Calculated properties

Task: estimate the MACE-MPA-0 (machine-learned potential) result for a (0 0 1)-oriented surface of IrCoSi$_2$ in P2$_1$, monoclinic (4.6 Å thick film).
Answer: surface energy γ 1.6 J/m2

Q: What does MACE-MPA-0 (machine-learned potential) give for the (11-20) surface of Ti3NbCN3 in R3m (7.6 Å film)?
A: The surface energy γ is 2.5 J/m2.

Q: What does PBEsol give for a (10$\bar{1}$0)-oriented surface of tungsten mononitride in P6$_3$mc, hexagonal (10.0 Å thick film)?
A: The surface energy γ is 1.4 J/m2.

Task: estimate the PBEsol result for a (11$\bar{2}$0)-oriented surface of anti-CdI2-type CTa$_2$ (4.6 Å thick film).
Answer: surface energy γ 3.7 J/m2

Q: What does PET-OMAD-S (machine-learned potential) give for a (0 0 1)-oriented surface of rock-salt scandium mononitride (11.3 Å thick film)?
A: The surface energy γ is 1.4 J/m2.

Task: estimate the rigid-ion Morse (force field) result for the (010) surface of Sc2TiSiO7 in Cm (12.9 Å film).
Answer: surface energy γ 1.5 J/m2

Q: What does PBE give for a (1 1 0)-oriented surface of FeCoNi$_2$B$_2$ in Fmm2, orthorhombic (7.3 Å thick film)?
A: The surface energy γ is 2.4 J/m2.

Task: estimate the SevenNet-0 (machine-learned potential) result for a (1 0 0)-oriented surface of orthorhombic YTiO$_3$ (11.4 Å thick film).
Answer: surface energy γ 1.0 J/m2

Task: estimate the PBE result for a (1 1 0)-oriented surface of titanium in Fm$\bar{3}$m, cubic (18.6 Å thick film) (remark: doubtful: it includes the strain energy of another functional's geometry).
Answer: surface energy γ 1.9 J/m2
Experimentally, Ti (phase not stated) has a mean surface energy of 1.7 J/m² (high temperature, printed temperature unit doubtful).

Task: estimate the PET-OMat-S (machine-learned potential) result for the (100) surface of ScNbSi2 in Pmn21 (7.4 Å film).
Answer: surface energy γ 1.7 J/m2

Q: What does PBE give for a (11$\bar{2}$0)-oriented surface of Mg$_4$S$_2$SeTe in P3m1, trigonal (4.2 Å thick film) (remark: doubtful: it includes the strain energy of another functional's geometry)?
A: The surface energy γ is 0.4 J/m2.

Q: What does PBEsol give for a (1 1 1)-oriented surface of antifluorite lithia (5.3 Å thick film) (remark: doubtful: it includes the strain energy of another functional's geometry)?
A: The surface energy γ is 0.6 J/m2.

Q: What does LDA give for a (0 1 0)-oriented surface of MnNiP in Pnma, orthorhombic (5.2 Å thick film) (remark: doubtful: it includes the strain energy of another functional's geometry)?
A: The surface energy γ is 2.3 J/m2.

Q: What does PBE give for a (10$\bar{1}$0)-oriented surface of Hf$_3$CN$_2$ in P$\bar{3}$m1, trigonal (8.4 Å thick film)?
A: The surface energy γ is 2.7 J/m2.

Q: What does RPBE give for a (1 1 0)-oriented surface of Cd$_2$ZnTe$_3$ in Cmc2$_1$, orthorhombic (13.2 Å thick film) (remark: doubtful: it includes the strain energy of another functional's geometry)?
A: The surface energy γ is 0.2 J/m2.

Task: estimate the PBEsol result for a (0001)-oriented surface of nickel disilicide in P$\bar{3}$m1, trigonal (15.9 Å thick film).
Answer: surface energy γ 1.7 J/m2

Q: What does MACE-MPA-0 (machine-learned potential) give for a (11$\bar{2}$0)-oriented surface of wurtzite cadmium telluride in P6$_3$mc, hexagonal (9.2 Å thick film)?
A: The surface energy γ is 0.1 J/m2.

Task: estimate the SevenNet-l3i5 (machine-learned potential) result for a (1 1 0)-oriented surface of zinc-blende boron phosphide (4.8 Å thick film).
Answer: surface energy γ 1.4 J/m2

Task: estimate the Stillinger-Weber (force field) result for a (1 1 0)-oriented surface of cubic mercuric telluride in F$\bar{4}$3m, cubic (9.4 Å thick film).
Answer: surface energy γ 0.4 J/m2

Task: estimate the r2SCAN result for a (1 0 0)-oriented surface of Ga$_2$AlAsSb$_2$ in Imm2, orthorhombic (6.4 Å thick film).
Answer: surface energy γ 0.7 J/m2

Q: What does PBEsol give for a (11$\bar{2}$0)-oriented surface of TiHfCN in R3m, rhombohedral (4.7 Å thick film) (remark: doubtful: it includes the strain energy of another functional's geometry)?
A: The surface energy γ is 3.6 J/m2.

Task: estimate the rigid-ion Morse (force field) result for the (100) surface of ZrO2 in Pca21 (5.3 Å film).
Answer: surface energy γ 2.4 J/m2
Measurements on ZrO2 (amorphous) find a mean surface energy of 0.5 J/m² (surface in air, drop solution calorimetry).

Task: estimate the r2SCAN result for a (11$\bar{2}$0)-oriented surface of Ga$_2$AlSb$_3$ in P3m1, trigonal (6.6 Å thick film).
Answer: surface energy γ 0.6 J/m2

Task: estimate the r2SCAN result for a (0 1 0)-oriented surface of yttrium niobate in P2/c, monoclinic (10.8 Å thick film) (remark: doubtful: it includes the strain energy of another functional's geometry).
Answer: surface energy γ 1.5 J/m2

Q: What does PET-OMat-S (machine-learned potential) give for a (0 1 0)-oriented surface of TiVSi$_4$ in P2$_1$/m, monoclinic (3.6 Å thick film)?
A: The surface energy γ is 1.6 J/m2.

Task: estimate the WC result for a (11$\bar{2}$0)-oriented surface of Ga$_2$CO in R3m, rhombohedral (9.9 Å thick film) (remark: doubtful: it includes the strain energy of another functional's geometry).
Answer: surface energy γ 1.4 J/m2

Task: estimate the EAM (force field) result for a (1 1 0)-oriented surface of NiFe in P4/nmm, tetragonal (7.0 Å thick film).
Answer: surface energy γ 1.8 J/m2

Q: What does MACE-MPA-0 (machine-learned potential) give for the (001) surface of Co2Cu3 in Immm (18.9 Å film)?
A: The surface energy γ is 2.9 J/m2.

Task: estimate the PET-OMat-S (machine-learned potential) result for a (10$\bar{1}$0)-oriented surface of Mg$_2$CdO$_3$ in P$\bar{3}$m1, trigonal (10.8 Å thick film).
Answer: surface energy γ 2.2 J/m2

Q: What does rev-vdW-DF2 give for a (1 1 0)-oriented surface of zinc(II) selenide (6.0 Å thick film) (remark: doubtful: it includes the strain energy of another functional's geometry)?
A: The surface energy γ is 0.5 J/m2.
In experiments on the (110) surface of ZnSe (F-43m), the surface energy is 0.6 J/m² ((110) face, fracture energy, fracture experiments).

Task: estimate the EAM (force field) result for a (0 1 0)-oriented surface of TaW$_2$Mo in Cmm2, orthorhombic (6.8 Å thick film).
Answer: surface energy γ 2.3 J/m2

Task: estimate the PBEsol result for a (0 1 0)-oriented surface of FeTeS in Pmn2$_1$, orthorhombic (4.9 Å thick film) (remark: doubtful: it includes the strain energy of another functional's geometry).
Answer: surface energy γ 1.4 J/m2